| formula | space group | case | theory | remark | result |
|---|---|---|---|---|---|
| BaAl₂PbO₆ | R3̄, #148 | - | DFT-LDA | - | direction-averaged hole mass mh (harmonic mean) 1.764 m₀ |
| Li7BiO6 | R3 | - | r2SCAN meta-GGA | - | computed direct gap Eg,dir 2.793 eV |
| ZrSnSSe₃ | Cm, #8 | -0.8% isotropic strain within the (100) plane | rev-vdW-DF2 | - | V/N 25.6 Å³ per atom |
| beta-CrPO4 | Cmcm | no spin | DFT (PBEsol) | - | computed energy band gap 0.00 eV |
| Ti₂W₅ | C2/m, #12 | - | r²SCAN+SOC | - | density of states within about 0.2 eV of the Fermi energy 0.778 states/eV per atom |
| Ag4Co | Ibam | -0.75% uniaxial strain along [100] | EAM (force field) | - | V/N 16.6 Å³ per atom |
| cubic NaTaO₃ | - | - | HSE06 hybrid DFT | doubtful | direction-averaged hole mass mh (harmonic mean) 1.516 m₀ |
| Au₂ZnGa₃ | Pn3̄m, #224 | - | MACE-MPA-0 (machine-learned potential) | - | V/N 19.6 Å³ per atom |
| Cs2AlH5 | P4/mmm | - | r²SCAN+SOC | - | computed energy band gap 2.62 eV |
| Ba2Ca2ZnCu | Amm2 | - | PET-OMat-S (machine-learned potential) | - | formation energy from the elements -0.12 eV/atom |
| NaBiS2 | R-3m | started as P-3m1 | BLYP | doubtful: it includes the strain energy of another functional's geometry | energy difference ΔE with respect to the R3̄m phase 0.18 meV/atom |
| Ru₃GaGe₂ | P6/mmm, #191 | - | DFT (PBEsol) | - | crystallographic density Dx 8.759 g/cm³; mean distance to the closest neighbouring atom 2.536 Å; cell parameter a 5.365 Å; c lattice constant 3.942 Å; Ru-site bond length averaged over the 10 nearest neighbours 2.612 Å |